crystal  space group  system  theory  remark  ²⁷Al isotropic hyperfine coupling constant [MHz]  ²⁷Al dipolar hyperfine coupling b (A_∥ = a_iso + 2b) [MHz]
wurtzite AlN  P63mc  N antisite on the Al site (NAl), charge -1, spin 1/2, about Cs symmetry, nucleus: Al with 4 N at 1.86 to 1.90 Å, 5.4 Å from the atom with the most spin, mean of 2 alike  PBEsol on HSE06 geometries  the isotropic part lacks core polarization  2.91  0.24
alpha-Al2O3  R-3c  vacancy on the Al sublattice (VAl), charge +2, spin 3/2, about C1 symmetry, nucleus: Al with 6 O at 1.82 to 2.00 Å, 3.49 Å from the atom with the most spin  HSE06  a lower, rearranged state exists; the state is in doubt; the isotropic part lacks core polarization  -9.10  0.45